Task: estimate the hybrid DFT (HSE06) result for tetragonal Al1 Ca2 Cu3 Ge4 in P-4m2.
Answer: formation energy from the elements -0.40 eV/atom